First-principles data

According to PET-OMat-S+D3(BJ) (machine-learned potential), trigonal ordered Cs0.5K0.5SnAs (space group P3m1) has a Hill shear modulus of 15.35 GPa, a polycrystalline Young's modulus (Hill) of 38.72 GPa, an elastic constant C11 of 47.44 GPa, an elastic constant C12 of 20.51 GPa, an elastic constant C13 of 16.10 GPa and an elastic constant C33 of 43.91 GPa.
At the SevenNet-0 (machine-learned potential) level, rhombohedral CaMg2As2O8 (space group R-3) shows a Hill shear modulus of 31.51 GPa, a polycrystalline Young's modulus (Hill) of 81.17 GPa, an elastic constant C11 of 157.9 GPa, an elastic constant C12 of 76.64 GPa, an elastic constant C13 of 34.10 GPa and an elastic constant C33 of 59.94 GPa.
At the DFT-r2SCAN level, rhombohedral SrPtBr6 (space group R-3) (lattice parameters set to SrNiBr6 values) shows a Hill shear modulus of 12.13 GPa, a polycrystalline Young's modulus (Hill) of 32.71 GPa, an elastic constant C11 of 55.10 GPa, an elastic constant C12 of 26.67 GPa and an elastic constant C13 of 26.70 GPa.
According to PET-MAD-S 1.6 (machine-learned potential), orthorhombic Cu2BiSbS2Cl4 (space group Amm2) has a Hill shear modulus of 19.62 GPa, a polycrystalline Young's modulus (Hill) of 50.50 GPa, a polycrystalline Poisson's ratio ν (Hill average) of 0.287, a longitudinal sound velocity vl (polycrystalline) of 3.610 km s⁻¹, a transverse elastic wave velocity in the polycrystal of 1.972 km s⁻¹ and a Debye temperature from elastic constants of 234.2 K.
At the MACE-MPA-0 (machine-learned potential) level, trigonal ordered In0.5Ga0.5Bi (space group P3m1) shows a Hill shear modulus of 11.57 GPa, a polycrystalline Young's modulus (Hill) of 31.18 GPa, an elastic constant C11 of 48.49 GPa, an elastic constant C12 of 27.41 GPa, an elastic constant C13 of 23.62 GPa and an elastic constant C33 of 60.73 GPa.
According to PET-OMat-S (machine-learned potential), cubic Ag7Pb (space group Fm-3m) has a Hill shear modulus of 12.02 GPa, a polycrystalline Young's modulus (Hill) of 34.15 GPa, an elastic constant C11 of 77.98 GPa, an elastic constant C12 of 69.19 GPa, an elastic constant C44 of 22.90 GPa and a polycrystalline Poisson's ratio ν (Hill average) of 0.421.
According to MACE-MPA-0 (machine-learned potential), tetragonal WMn2Ge (space group P4/mmm) has a Hill shear modulus of 69.85 GPa, a polycrystalline Young's modulus (Hill) of 181.8 GPa, an elastic constant C11 of 183.3 GPa, an elastic constant C12 of 126.8 GPa, an elastic constant C13 of 114.3 GPa and an elastic constant C33 of 327.5 GPa.
According to DFT-PBEsol, Ga4SbN3 (space group P63mc) has a Hill shear modulus of 47.78 GPa, a polycrystalline Young's modulus (Hill) of 125.5 GPa, an elastic constant C11 of 151.2 GPa, an elastic constant C12 of 81.92 GPa, an elastic constant C13 of 78.51 GPa and an elastic constant C33 of 246.9 GPa.